Computed values

When ZrSi [Cmcm] (no deviation from stoichiometry) is calculated with r²SCAN + transition-state theory with r²SCAN vibrations (remark: this method missed its lab check on diffusion in compounds; a lower path may exist), the Arrhenius activation energy of the c-axis mass-transport diffusion coefficient of Zr (not the tracer coefficient) at 300 °C is 5.62 eV, the log₁₀ of the c-axis Zr diffusivity for net mass transport (not the tracer diffusivity) in cm²/s at 100 °C is -76.0, the log₁₀ of the c-axis Zr diffusivity for net mass transport (not the tracer diffusivity) in cm²/s at 300 °C is -49.6, the log₁₀ of the c-axis Zr diffusivity for net mass transport (not the tracer diffusivity) in cm²/s at 400 °C is -42.2, the Arrhenius pre-exponential term for net Zr transport diffusivity along [001], not tracer diffusivity is 0.7 cm²/s and the activation volume of the non-tracer, net-transport diffusivity of Zr in the [001] direction is 1.22 atomic volumes.

We ran r²SCAN + transition-state theory with r²SCAN vibrations on ZrAl [Cmcm] (0.2 at.% excess Zr) (remark: this method missed its lab check on diffusion in compounds; a lower path may exist) and found that its E_a of the net-transport (non-tracer) diffusivity of Zr along a at 300 °C is 2.98 eV, its log10 of the mass-transport (non-tracer) diffusion coefficient of Zr along the a axis in cm²/s at 100 °C is -44.4, its log10 of the mass-transport (non-tracer) diffusion coefficient of Zr along the a axis in cm²/s at 300 °C is -30.3, its log10 of the mass-transport (non-tracer) diffusion coefficient of Zr along the a axis in cm²/s at 400 °C is -26.4, its D_0 of Zr along the a axis for net transport (not tracer diffusion) is 8e-05 cm²/s and its activation volume ΔV* of the net-transport diffusion coefficient of Zr along a (not the tracer coefficient) is 0.61 atomic volumes.

We ran r²SCAN + transition-state theory with r²SCAN vibrations on Al3Zr [I4/mmm] (stoichiometric crystal, D023 structure) (remark: this method missed its lab check on diffusion in compounds; may not be converged with the cell's size; a lower path may exist) and found that its Arrhenius activation energy of the c-axis mass-transport diffusion coefficient of Zr (not the tracer coefficient) at 300 °C is 5.51 eV, its log₁₀ of the c-axis Zr diffusivity for net mass transport (not the tracer diffusivity) in cm²/s at 100 °C is -73.9, its log₁₀ of the c-axis Zr diffusivity for net mass transport (not the tracer diffusivity) in cm²/s at 300 °C is -47.9, its log₁₀ of the c-axis Zr diffusivity for net mass transport (not the tracer diffusivity) in cm²/s at 400 °C is -40.7, its Arrhenius pre-exponential term for net Zr transport diffusivity along [001], not tracer diffusivity is 3 cm²/s and its activation volume of the non-tracer, net-transport diffusivity of Zr in the [001] direction is 1.75 atomic volumes.

We ran r²SCAN + transition-state theory with r²SCAN vibrations on Zr2Si [I4/mcm] (0.2 at.% excess Zr) (remark: this method missed its lab check on diffusion in compounds; a lower path may exist) and found that its Arrhenius activation energy of the c-axis mass-transport diffusion coefficient of Zr (not the tracer coefficient) at 300 °C is 2.22 eV, its log₁₀ of the c-axis Zr diffusivity for net mass transport (not the tracer diffusivity) in cm²/s at 100 °C is -34.1, its log₁₀ of the c-axis Zr diffusivity for net mass transport (not the tracer diffusivity) in cm²/s at 300 °C is -23.5, its log₁₀ of the c-axis Zr diffusivity for net mass transport (not the tracer diffusivity) in cm²/s at 400 °C is -20.6, its Arrhenius pre-exponential term for net Zr transport diffusivity along [001], not tracer diffusivity is 0.0001 cm²/s and its activation volume of the non-tracer, net-transport diffusivity of Zr in the [001] direction is 0.36 atomic volumes.

When ZrSi2 [Cmcm] (0.2 at.% Zr-rich) is calculated with r²SCAN + transition-state theory with r²SCAN vibrations (remark: this method missed its lab check on diffusion in compounds; a lower path may exist), the local Arrhenius slope at 300 °C, as an activation energy, of the net-transport (not tracer) diffusivity of Zr in the b direction is 2.50 eV, the base-10 logarithm of the net-transport diffusion coefficient of zirconium along [010], as distinct from its tracer value, in cm²/s at 100 °C is -42.1, the base-10 logarithm of the net-transport diffusion coefficient of zirconium along [010], as distinct from its tracer value, in cm²/s at 300 °C is -30.3, the base-10 logarithm of the net-transport diffusion coefficient of zirconium along [010], as distinct from its tracer value, in cm²/s at 400 °C is -27.0, the D_0 of Zr for net transport (not tracer), ∥ b is 5e-09 cm²/s and the activation volume for net-transport (non-tracer) diffusion of Zr along the b axis is -1.67 atomic volumes.